Computed values

* bcc W(110) / 4 atomic planes of bcc Ta(110) / hcp Ru(0001) junction, bottom/middle/top, surface cell ratio 5:5:6, ε_max = 2.7%, in-plane rotation of close-packed rows between adjacent crystals 0° (lower interface), 19° (upper interface): PBEsol + Landauer transport (remark: the same calculation in r2SCAN missed its lab check on sharp joins of pure metals; an idealized interface) area-normalized resistance 2.02 fΩ m², 1 − T̄ for electrons incident from the lower W (T̄ = mean transmission probability) 60.1 %, average probability that an electron coming from the upper Ru is reflected 79.7 %, area-normalized Landauer conductance 0.3454 ×10¹⁵ S/m²
* the Os2Al3-type Ru2Al3(110) / 8 O atoms per nm² / Os2Al3-type Ru2Al3(110) junction, listed from the bottom up, close-packed rows parallel: PBEsol + Landauer transport (remark: the same calculation in r2SCAN missed its lab check on sharp joins of pure metals; an idealized interface; its magnetic state is unsure; a lower structure may exist) area-normalized resistance 6.06 fΩ m², mean electron reflection probability 75.9 %, area-normalized Landauer conductance 0.1253 ×10¹⁵ S/m²
* (10-14)[1-210] symmetric tilt grain boundary in AlB2-type TiB2: PBEsol + Landauer transport (remark: the same calculation in r2SCAN missed its lab check on pure metals' clean boundaries) area-normalized resistance 5.52 fΩ m², mean electron reflection probability 62.2 %, area-normalized Landauer conductance 0.1126 ×10¹⁵ S/m²
* Al-terminated θ-CuAl2(110) / 7 atomic planes of Ta-terminated rock-salt TaN(111) / Al-terminated θ-CuAl2(110) junction, bottom/middle/top, surface cell ratio 3:7:3, ε_max = 2.1%, in-plane rotation of close-packed rows between adjacent crystals 17° (lower interface), 17° (upper interface): PBEsol + Landauer transport (remark: the same calculation in r2SCAN missed its lab check on sharp joins of pure metals; an idealized interface; may not be converged; a lower structure may exist) area-normalized resistance 3.31 fΩ m², mean electron reflection probability 75.2 %, area-normalized Landauer conductance 0.2270 ×10¹⁵ S/m²
* the Σ51 (117)[1-10] symmetric tilt grain boundary in bcc W: PBEsol + SOC + Landauer transport (remark: the same calculation in r2SCAN missed its lab check) area-normalized resistance 1.24 fΩ m², mean electron reflection probability 50.2 %, area-normalized Landauer conductance 0.4060 ×10¹⁵ S/m²
* Σ37 (750)[001] symmetric tilt grain boundary in bcc Ta: LAK + Landauer transport (remark: the same calculation in r2SCAN missed its lab check) area-normalized resistance 0.582 fΩ m², mean electron reflection probability 48.9 %, area-normalized Landauer conductance 0.8403 ×10¹⁵ S/m²
* Σ27 (115)[1-10] symmetric tilt grain boundary in fcc Al: r2SCAN + Landauer transport (remark: this method missed its lab check) area-normalized resistance 0.288 fΩ m², mean electron reflection probability 29.5 %, area-normalized Landauer conductance 1.025 ×10¹⁵ S/m²
* rock-salt ZrN(001) / hcp Ru(0001) junction, stack order bottom → top, 3:5 coincidence-lattice match, strained by at most 1.1%, twist angle 14° between consecutive crystals' close-packed rows: LAK + Landauer transport (remark: the same calculation in r2SCAN missed its lab check on sharp joins of pure metals; an idealized interface) area-normalized resistance 2.33 fΩ m², mean electron reflection probability 1 − ⟨T⟩, incident from the bottom ZrN lead 69.5 %, average probability that an electron coming from the upper Ru is reflected 80.9 %, area-normalized Landauer conductance 0.3232 ×10¹⁵ S/m²
* fcc Cu(111) / Pd3Si-terminated Fe2P-type Pd2Si(0001) junction, stack order bottom → top, 7:1 coincidence-lattice match, strained by at most 1.7%, twist angle 10° between consecutive crystals' close-packed rows: PBEsol + Landauer transport (remark: the same calculation in r2SCAN missed its lab check on sharp joins of pure metals; an idealized interface) area-normalized resistance 2.02 fΩ m², 1 − T̄ for electrons incident from the lower Cu (T̄ = mean transmission probability) 74.5 %, mean R for electrons entering the interface from the upper Pd2Si 41.1 %, area-normalized Landauer conductance 0.2857 ×10¹⁵ S/m²
* asymmetric 27.8° grain boundary (2 -8 7)/(-10 4 1) (Σ13) in fcc Ir: LAK + Landauer transport (remark: the same calculation in r2SCAN missed its lab check) area-normalized resistance 0.573 fΩ m², average reflection probability R for electrons incident from the (2 -8 7) grain 52.7 %, average reflection probability R for electrons incident from the (-10 4 1) grain 53.8 %, area-normalized Landauer conductance 0.9288 ×10¹⁵ S/m²
* asymmetric 46.4° grain boundary (12 -11 5)/(16 -3 -5) (Σ29) in CsCl-type NiAl: r2SCAN + Landauer transport (remark: this method missed its lab check on pure metals' clean boundaries; may not be converged) area-normalized resistance 0.665 fΩ m², average reflection probability R for electrons incident from the (12 -11 5) grain 42.1 %, average reflection probability R for electrons incident from the (16 -3 -5) grain 39.0 %, area-normalized Landauer conductance 0.6100 ×10¹⁵ S/m²
* the (21-34) twin boundary in hcp Re: PBEsol + SOC + Landauer transport (remark: the same calculation in r2SCAN missed its lab check) area-normalized resistance 1.49 fΩ m², mean electron reflection probability 59.5 %, area-normalized Landauer conductance 0.3998 ×10¹⁵ S/m²
* fluorite CoSi2(111)/CoSi2(111) interface (Si termination on both sides) with 8.2 × 10¹⁴ O atoms/cm², from bottom to top, no twist between close-packed directions, aligned leads: PBEsol + Landauer transport (remark: the same calculation in r2SCAN missed its lab check on sharp joins of pure metals; an idealized interface; a lower structure may exist) area-normalized resistance 4.38 fΩ m², mean electron reflection probability 78.5 %, area-normalized Landauer conductance 0.1795 ×10¹⁵ S/m²
* (31-43) twin-matrix interface in HCP titanium: r2SCAN + Landauer transport (remark: this method missed its lab check; may depend on the cell's size; its magnetic state is unsure) area-normalized resistance 3.22 fΩ m², mean electron reflection probability 66.3 %, area-normalized Landauer conductance 0.2062 ×10¹⁵ S/m²
* bcc Mo(110) / D513 Cu2Al3(11-20) junction, stack order bottom → top, 11:2 coincidence-lattice match, strained by at most 2.3%, twist angle 9° between consecutive crystals' close-packed rows: r2SCAN + Landauer transport (remark: this method missed its lab check on sharp joins of pure metals; an idealized interface; a lower structure may exist) area-normalized resistance 2.24 fΩ m², 1 − T̄ for electrons incident from the lower Mo (T̄ = mean transmission probability) 76.5 %, mean R for electrons entering the interface from the upper Cu2Al3 50.7 %, area-normalized Landauer conductance 0.2843 ×10¹⁵ S/m²
* Σ21 (4-21)[11-2] symmetric tilt grain boundary in fcc Au: LAK + Landauer transport (remark: the same calculation in r2SCAN missed its lab check) area-normalized resistance 0.237 fΩ m², mean electron reflection probability 17.3 %, area-normalized Landauer conductance 0.7310 ×10¹⁵ S/m²
* asymmetric 54.0° grain boundary (-2 -11 8)/(-4 -1 2) (Σ63) in L12 Al3Sc: PBEsol + Landauer transport (remark: the same calculation in r2SCAN missed its lab check on pure metals' clean boundaries) area-normalized resistance 1.90 fΩ m², average reflection probability R for electrons incident from the (-2 -11 8) grain 51.7 %, average reflection probability R for electrons incident from the (-4 -1 2) grain 52.3 %, area-normalized Landauer conductance 0.2732 ×10¹⁵ S/m²
* (42-61) twin boundary in WC-type WC: PBEsol + Landauer transport (remark: the same calculation in r2SCAN missed its lab check on pure metals' clean boundaries; a lower structure may exist) area-normalized resistance 7.71 fΩ m², mean electron reflection probability 70.0 %, area-normalized Landauer conductance 0.09077 ×10¹⁵ S/m²
* Σ5 (310)[001] symmetric tilt grain boundary in CsCl-type IrAl: PBEsol + SOC + Landauer transport (remark: the same calculation in r2SCAN missed its lab check on pure metals' clean boundaries) area-normalized resistance 5.13 fΩ m², mean electron reflection probability 61.7 %, area-normalized Landauer conductance 0.1204 ×10¹⁵ S/m²
* (313) twin boundary in C54 TiSi2, in the a<b<c setting: r2SCAN + Landauer transport (remark: this method missed its lab check on pure metals' clean boundaries) area-normalized resistance 1.79 fΩ m², mean electron reflection probability 53.4 %, area-normalized Landauer conductance 0.2983 ×10¹⁵ S/m²
* Si-rich antiphase boundary on (0 0 1) with displacement vector 1/3[0 0 1] in C11b MoSi2: LAK + Landauer transport (remark: the same calculation in r2SCAN missed its lab check on pure metals' clean boundaries; sensitive to the cell, as the crystal has few channels) area-normalized resistance 4.57 fΩ m², mean electron reflection probability 32.0 %, area-normalized Landauer conductance 0.07005 ×10¹⁵ S/m²
* fcc Au(111) capped by fcc Rh(111), stack order bottom → top, 13:16 coincidence-lattice match, strained by at most 1.1%, twist angle 14° between consecutive crystals' close-packed rows: LAK + Landauer transport (remark: the same calculation in r2SCAN missed its lab check; an idealized interface) area-normalized resistance 0.496 fΩ m², 1 − T̄ for electrons incident from the lower Au (T̄ = mean transmission probability) 10.4 %, average probability that an electron coming from the upper Rh is reflected 65.7 %, area-normalized Landauer conductance 0.7672 ×10¹⁵ S/m²
* the asymmetric 19.1° tilt grain boundary about [0001], (2 -3 1 0)/(1 -1 0 0) in hcp Ru: LAK + Landauer transport (remark: the same calculation in r2SCAN missed its lab check) area-normalized resistance 0.686 fΩ m², average reflection probability R for electrons incident from the (2 -3 1 0) grain 50.4 %, average reflection probability R for electrons incident from the (1 -1 0 0) grain 48.9 %, area-normalized Landauer conductance 0.7231 ×10¹⁵ S/m²
* Σ57 (871)[-111] symmetric tilt grain boundary in fcc Cu: PBEsol + Landauer transport (remark: the same calculation in r2SCAN missed its lab check; a lower structure may exist; may depend on the cell's size) area-normalized resistance 0.0639 fΩ m², mean electron reflection probability 6.96 %, area-normalized Landauer conductance 1.089 ×10¹⁵ S/m²
* Ru/a-TaN/Ru junction with an approximately 20 Å film of melt-quenched TaN between hcp Ru(0001) slabs, minimum-energy sample out of 3 small ones, bottom layer first, close-packed directions ∥: r2SCAN + Landauer transport (remark: this method missed its lab check on sharp joins of pure metals; a learned potential made the glass) area-normalized resistance 6.82 fΩ m², mean electron reflection probability 92.0 %, area-normalized Landauer conductance 0.1350 ×10¹⁵ S/m²
* the Σ83 (119)[1-10] symmetric tilt grain boundary in rock-salt ZrN: r2SCAN + Landauer transport (remark: this method missed its lab check on pure metals' clean boundaries; may not be converged) area-normalized resistance 1.68 fΩ m², mean electron reflection probability 64.2 %, area-normalized Landauer conductance 0.3817 ×10¹⁵ S/m²
* the Σ21 (4-21)[11-2] symmetric tilt grain boundary in bcc Nb: r2SCAN + Landauer transport (remark: this method missed its lab check) area-normalized resistance 0.575 fΩ m², mean electron reflection probability 52.1 %, area-normalized Landauer conductance 0.9064 ×10¹⁵ S/m²
* the asymmetric 67° grain boundary (-4 7 -1)/(1 -6 13) in C11b WSi2: r2SCAN + Landauer transport (remark: this method missed its lab check on pure metals' clean boundaries; sensitive to the cell, as the crystal has few channels) area-normalized resistance 53.7 fΩ m², average reflection probability R for electrons incident from the (-4 7 -1) grain 87.6 %, average reflection probability R for electrons incident from the (1 -6 13) grain 89.4 %, area-normalized Landauer conductance 0.01650 ×10¹⁵ S/m²
* asymmetric 46.8° grain boundary (1 -12 8)/(14 -3 2) (Σ19) in bcc Mo: LAK + Landauer transport (remark: the same calculation in r2SCAN missed its lab check) area-normalized resistance 1.00 fΩ m², average reflection probability R for electrons incident from the (1 -12 8) grain 53.0 %, average reflection probability R for electrons incident from the (14 -3 2) grain 54.8 %, area-normalized Landauer conductance 0.5385 ×10¹⁵ S/m²
* fcc Ir(111) / D023 Al3Zr(114) junction, stack order bottom → top, 28:3 coincidence-lattice match, strained by at most 1.4%, twist angle 13° between consecutive crystals' close-packed rows: PBEsol + Landauer transport (remark: the same calculation in r2SCAN missed its lab check on sharp joins of pure metals; an idealized interface) area-normalized resistance 1.91 fΩ m², 1 − T̄ for electrons incident from the lower Ir (T̄ = mean transmission probability) 85.0 %, mean R for electrons entering the interface from the upper Al3Zr 24.9 %, area-normalized Landauer conductance 0.2881 ×10¹⁵ S/m²
* Σ15 (5-12)[11-2] symmetric tilt grain boundary in fluorite NiSi2: r2SCAN + Landauer transport (remark: this method missed its lab check on pure metals' clean boundaries) area-normalized resistance 3.58 fΩ m², mean electron reflection probability 65.7 %, area-normalized Landauer conductance 0.1838 ×10¹⁵ S/m²
* the rock-salt ZrN(001) / bcc W(110) junction, listed from the bottom up, matched at 4:6 surface cells, strained by up to 1.8%, each crystal's close-packed rows turned from the last one's by 11°: PBEsol + SOC + Landauer transport (remark: the same calculation in r2SCAN missed its lab check on sharp joins of pure metals; an idealized interface) area-normalized resistance 2.74 fΩ m², mean electron reflection probability 1 − ⟨T⟩, incident from the bottom ZrN lead 75.3 %, average probability that an electron coming from the upper W is reflected 66.1 %, area-normalized Landauer conductance 0.2583 ×10¹⁵ S/m²